r²SCAN+rVV10 run on lithium aluminium oxide (No. 62) finished: ρ = 3.57 g cm⁻³, decomposition energy ΔE_d (compound minus competing phases) = 42 meV per atom, cohesive energy (E_coh) = 5.74 eV atom⁻¹ [measured: LiAlO2 (phase not stated): density 2.554 g/cm³]
r2SCAN run on tricobalt phosphide (201) surface (No. 62) finished: surface energy γ = 1.71 J m-2
r²SCAN+U run on CuZnO2 (P42/mmc) finished: ΔH_f = -1.22 eV atom⁻¹
r²SCAN, with independent particles run on HfTaAu (No. 129) finished: k (film, λ = 248 nm) = 2.50, film n at 248 nm = 2.48
r²SCAN+rVV10 run on Nd2(XeF2)5(AsF6)6 (No. 12) (remark: 4f levels left out) finished: calculated VBM–CBM gap = 3.55 eV
r²SCANh run on Lu2WO6 (No. 13) finished: calculated VBM–CBM gap = 4.48 eV
HSE06+D3 run on WMo3Se8 (P63/mmc) finished: cell volume per atom = 18.9 Å³/atom
r2SCAN run on Sc5Ti3N8 (R-3m) finished: ρ = 4.73 g cm⁻³, decomposition energy ΔE_d (compound minus competing phases) = 4 meV per atom, cohesive energy (E_coh) = 6.62 eV atom⁻¹, DOS at the Fermi level = 0.27 per eV per atom
r²SCAN+U run on KMoO2 (No. 166) finished: maximum atomic magnetic moment μ_max = 1.78 Bohr magnetons, saturation magnetization = 0.00 T, magnetic energy difference ΔE = E_other − E_FM (lowest-energy other order) = -61 meV per magnetic atom
HSE06 run on Sn3TeSe2 (No. 156) (remark: without spin-orbit coupling) finished: calculated VBM–CBM gap = 0.17 eV
r2SCAN run on V3AlH (001) surface (No. 136) finished: E_vac − E_F = 3.95 eV
r²SCAN with independent particles and HSE06's gap, where absorption reaches 1 per μm run on LiTiOF3 (No. 7), gap: HSE06, wavelength: 546, thickness: 500 finished: photon energy at α = 1 × 10⁴ cm⁻¹ = 4.75 eV
an independent-particle absorption spectrum (r²SCAN, shifted to HSE06's gap) run on Zr2O3S (No. 129) finished: calculated absorption onset relative to the band gap = 0.10 eV, birefringence (λ = 589 nm) = 0.053, index of refraction at 589 nm = 2.79
r2SCAN run on X1-lanthanum monosilicate finished: bulk modulus B = 101 GPa
HSE06 run on Rb2Si4O9 (No. 2), temperature: 300 finished: κ_ph at 300 K along the most thermally conductive direction, from the BTE at the HSE06 level = 2.10 W/(m·K), κ_L,avg (300 K, isotopically pure, BTE, HSE06) = 1.29 W/(m·K), τ_4ph⁻¹/τ_tot⁻¹ for heat-carrying phonons at T = 300 K (HSE06, Boltzmann equation) = 27.5 %, phonon mean free path at which the normalized cumulative κ_L reaches 0.5 (BTE with HSE06, T = 300 K) = 1.8 nm, κ_L along a at 300 K (HSE06, BTE) = 2.10 W/(m·K), lattice thermal conductivity κ_b at 300 K from HSE06 BTE calculations = 0.62 W/(m·K)
r2SCAN run on YTaN2 (No. 194) finished: ρ = 10.26 g cm⁻³, decomposition energy ΔE_d (compound minus competing phases) = 24 meV per atom, cohesive energy (E_coh) = 7.05 eV atom⁻¹, DOS at the Fermi level = 0.02 per eV per atom
HSE06 run on Ga3Al5O12 (Cm) finished: calculated direct gap E_g^dir = 5.58 eV, calculated E_g^SOC = 5.57 eV, ρ = 4.52 g cm⁻³, decomposition energy ΔE_d (compound minus competing phases) = 30 meV per atom
r2SCAN run on Sn4Sb (No. 164) finished: ρ = 5.70 g cm⁻³, decomposition energy ΔE_d (compound minus competing phases) = 22 meV per atom, cohesive energy (E_coh) = 3.10 eV atom⁻¹, DOS at the Fermi level = 0.06 per eV per atom
r²SCAN0 run on SrSc4Si5O17 (No. 11) finished: cell volume per atom = 11.7 Å³/atom
r2SCAN run on V3NiB5 (No. 63) finished: decomposition energy ΔE_d (compound minus competing phases) = 43 meV per atom, DOS at the Fermi level = 0.48 per eV per atom
HSE06 run on Mg2Sn3O8 (P63mc) finished: κ_ph at 300 K along the most thermally conductive direction, from the BTE at the HSE06 level = 13.70 W/(m·K), κ_L enhancement of the isotopically pure crystal over natural abundance at 300 K in HSE06 = 3.4 %
r2SCAN run on VB2 (I41/amd) finished: calculated VBM–CBM gap = 0.00 eV [measured: VB2 (phase not stated): band gap 0 eV (metallic, no gap)]
r²SCAN+rVV10 run on NbNi4P16 (No. 15) finished: magnetization M = 0.00 μ_B/atom
r²SCAN+rVV10 run on Mg3VS4 (No. 221) finished: ΔH_f = -1.57 eV atom⁻¹
HSE06 with spin-orbit coupling where it matters, at 300 K run on MgHfO2 (No. 160) finished: HSE06 hole DOS mass = 2.01 m0
r2SCAN run on magnesium fluosilicate (No. 148) finished: electronic dielectric permittivity ε_el (r2SCAN meta-GGA) = 1.89
r2SCAN run on GdAlNb2O6 (No. 12) finished: ΔH_f = -3.08 eV atom⁻¹
r²SCAN+rVV10 run on CuPt3O4 (No. 53) finished: maximum atomic magnetic moment μ_max = 0.57 Bohr magnetons, saturation magnetization = 0.00 T, magnetic energy difference ΔE = E_other − E_FM (lowest-energy other order) = -22 meV per magnetic atom
r2SCAN run on Cu3ZnGa3 (No. 160) finished: ρ = 7.83 g cm⁻³, decomposition energy ΔE_d (compound minus competing phases) = 55 meV per atom, cohesive energy (E_coh) = 3.16 eV atom⁻¹, DOS at the Fermi level = 0.25 per eV per atom
r2SCAN run on Y2Ge3 (Fmmm) finished: hyperbolic window width ΔE = 0.00 eV, C* value in CIELAB colour space = 2, perceptual lightness L* = 75, a* = 0.00, CIELAB yellow-blue coordinate b* = 2, minimum ħω_p over polarizations = 2.29 eV
r2SCAN run on Mg14CdZnO16 (P4/mmm) finished: calculated VBM–CBM gap = 3.64 eV
r²SCAN+rVV10 run on Ca2PtInGaAs3 (No. 156) finished: shear elastic modulus = 33 GPa, Young's modulus E = 84 GPa